First-principles data

Mg diffusion along the Σ5(310)[001] STGB in fcc Al by r2SCAN meta-GGA (remark: this method missed its lab check) => relative stability of substitutional Mg (energy above the lowest-energy Mg state there) 0.00 eV, energy of the Mg–vacancy complex on Al sites above the most stable Mg configuration there 0.56 eV, energy of the Mg interstitial/interstitialcy relative to the lowest-energy Mg configuration there 0.47 eV
carbon [Fd-3m], substitutional Be next to substitutional Ge, lowest-energy configuration for each charge state by r2SCAN meta-GGA => lowest principal value of the force dipole tensor at defect charge q = -1, Fermi level at the top of the valence band (positive when it dilates the crystal) 24.0 eV, intermediate principal value of the elastic dipole tensor (positive = expansive) for charge state -1, Fermi level at the VBM 44.4 eV, most positive principal value of the elastic dipole tensor for charge state -1, Fermi level pinned at the VBM (positive for an expansive defect) 44.4 eV
ruthenium aluminide [Pm-3m], mode I cleavage on (311) by r2SCAN meta-GGA (remark: this method missed its lab check; r2SCAN probably overstates the clean faces' magnetism; leaves out plastic flow and lattice trapping) => minimum Griffith mode-I fracture toughness over crack-front directions 1.33 MPa m^0.5, mode I critical stress intensity factor from the Griffith criterion, maximized over crack-front directions 1.35 MPa m^0.5
wurtzite GaN [P63mc], Rh on Ga's site, charge +1, spin 1/2, about C1 symmetry, nucleus: N with 3 Ga at 1.94 to 1.99 Å and 1 Rh at 1.98 Å, 1.98 Å from the atom with the most spin by HSE06 hybrid DFT => ¹⁴N isotropic hyperfine coupling constant 17.3 MHz, dipolar hyperfine coupling T of ¹⁴N (A∥ = A_iso + 2T) 7.28 MHz, quadrupolar coupling constant CQ for nitrogen-14 1.54 MHz, asymmetry of the EFG tensor 0.19, ∫(ρ↑ − ρ↓) dV over the atom's Voronoi cell 0.128 electrons, integrated s spin density inside the atomic PAW sphere 0.007 electrons
In-Zn-O in the amorphous phase (In:Zn at. ratio 2:1), O atom (bonded to 3 In and 1 Zn at 2.06 to 2.30 Å), defect-free quenched configuration #6 by HSE06 on r²SCAN geometries (remark: such values missed their lab check; a learned potential made the glass) => nuclear quadrupole coupling constant C_Q of ¹⁷O 1.65 MHz
dissociative ionization of the gas-phase pyridine adduct WOCl4·py by electron impact into O⁺, neutral WCl4·py and 2 electrons, py: pyridine by PBE0-D3(BJ)//ωB97X-D3(BJ) (remark: not checked against measurements) => thermochemical reaction threshold ΔE(0 K) 19.45 eV
an O vacancy with added S near the interface of amorphous SiO2 on amorphous InGaZnO4, 5.6 Å into the amorphous SiO2 from interface 1 by HISS (remark: one site in one model; includes a wider rearrangement of the stack; the same calculation in HSE06 missed its lab check) => defect level (+2/+1) above EV of a-InGaZnO4 1.51 eV
bare (001) surface of C54-TiSi2, surface Ti atom (bonded to H and 8 Si, and to Si of the adsorbate; level with the adsorbate-free surface's top heavy atom) beside intact adsorbed SiH2, adsorbed at a surface density of 0.64 × 10¹⁴ per cm² by PBEsol ΔSCF on r²SCAN+rVV10 geometries (remark: its lab check passed, but had no case like this; the thin slab distorts; the surface is metastable, as it has a lower form) => Ti 2p3/2 BE shift from the substrate signal 0.38 eV
an intermediate of the gas-phase protolysis TaI5 + (CH3)2NNH2 → Ta(CH3N(CH3)NH)I4 + HI, singlet, whose only reacting bonds are the old H-N and the new Ta-N by PBE0-D3(BJ)//ωB97X-D3(BJ) (remark: not checked against measurements) => relative enthalpy at 298 K (vs. separated reactants) -45.0 kJ mol⁻¹
a single Co adatom on Ru(0001) with Bi in a quarter of its top layer by DFT (PBEsol) (remark: the clean slab's structure differs between functionals; the added element's arrangement is assumed) => dTS(ad–Ru), shortest, lowest-barrier hop 2.17 Å, adatom z coordinate at the saddle point of the easiest hop, with the clean surface's topmost atom at z = 0 1.02 Å, Bader charge at the transition state for the most favourable hop 0.07 e, abs(μ_spin) on the adatom (Hirshfeld, easiest-hop saddle) 1.46 μB
amorphous In-Ga-Zn-O (In:Ga:Zn = 5:1:6), Zn atom (bonded to 4 O at 1.90 to 2.19 Å), defect-free quenched configuration #5 by r2SCAN meta-GGA (remark: such values missed their lab check; a learned potential made the glass; the sign means little, as η is near 1) => zinc-67 quadrupolar coupling C_Q 26.0 MHz, asymmetry ηQ of the quadrupole coupling tensor 0.99
amorphous Si52N56H16 (a model of Si-rich SiN:H at 13 at.% H concentration), one H2 molecule, deepest energy well in a single cell, centered 2.48 Å from the closest atom of the undisturbed matrix, with a closest H–H contact of 2.20 Å by r²SCAN on r²SCAN+rVV10 geometries (remark: not checked against measurements; the glass is a bond-switching model) => insertion energy (from the gas phase, negative when bound) -0.02 eV
a bilayer of α-In2Se3-type Al2Te3 (fourfold side down) on α-In2Se3-type Al2Te3 (fourfold side up) in AcBbA BaAcB stacking, sites lettered from the bottom, anions in capitals by optB86b-vdW (remark: not checked against measurements) => ω_shear (rigid layers) 11.0 1/cm, interlayer breathing mode of rigid layers 21.2 1/cm
amorphous In-Ga-Zn-O (In:Ga:Zn = 2:3:1), O atom (bonded to 3 In and 1 Zn; to 2 In and 1 Ga without the defect; 2.79 Å from the defect) at interstitial H (charge -1; as a hydroxyl; nearest metals In at 2.6 Å, Ga at 2.6 Å, In at 2.7 Å, Ga at 2.8 Å and In at 2.8 Å) by r2SCAN meta-GGA (remark: such values missed their lab check; a learned potential made the glass; metals trap two of the electrons, and in HSE06 such forms are almost never as stable as charge +1; includes a lasting rearrangement of the glass) => nuclear quadrupole coupling constant C_Q of ¹⁷O -3.54 MHz, asymmetry ηQ of the quadrupole coupling tensor 0.21
single Mn atom adsorbed at the B step edge (triangular microfacet) of Os(0001) by DFT (PBEsol) (remark: the same calculation in r2SCAN+rVV10 missed its lab check on metal adatoms) => adsorption energy at the step foot, relative to the free atom (negative = bound) -4.681 eV
wurtzite AlN [P63mc], Ge on Al's site next to Zr on Al's site, charge +1, spin 1/2, about Cs symmetry, nucleus: Zr with 5 N at 2.04 to 2.71 Å, part of the defect and with the most spin by DD-PBE0 on HSE06 geometries (remark: this charge is never the stable one) => ∫(ρ↑ − ρ↓) dV over the atom's Voronoi cell 0.602 electrons